DFT results

r2SCAN with HSE06 band edges gives N on the O site (NO) in CaHNaO4Si (P21, monoclinic) (2a position with (x, y, z) = (0.29, 0.69, 0.29)) a (1+/2+) charge transition level above the VBM of 0.91 eV, a (1+/2+) charge transition level below the CBM of 5.39 eV, a (0/1+) charge transition level above the VBM of 2.08 eV, a donor ionization energy (0/1+) of 4.21 eV, an acceptor ionization energy (1−/0) of 2.31 eV and a (1−/0) charge transition level below the CBM of 3.98 eV.
PBE0 predicts that the Zr–Si complex (ZrSc–SiSc) in cubic O3Sc2 has a (1+/2+) charge transition level above the VBM of 5.14 eV, a (0/1+) charge transition level above the VBM of 5.14 eV, an acceptor ionization energy (1−/0) of 5.73 eV and a (2−/1−) charge transition level above the VBM of 5.81 eV.
PBE0 predicts that F on O's site next to W on In's site in InGaZnO4 (P2/m) (an ordered alloy) (remark: at or just beyond a band edge in HSE06) has a (1+/2+) charge transition level above the VBM of 3.56 eV and a (1+/2+) charge transition level below the CBM of 0.12 eV.
r2SCAN with HSE06 band edges gives C on the Sb site (CSb) in HoLi3Sb2 (P-3m1, trigonal) (remark: 4f levels left out) an acceptor ionization energy (1−/0) of 0.01 eV and a (1−/0) charge transition level below the CBM of 0.13 eV.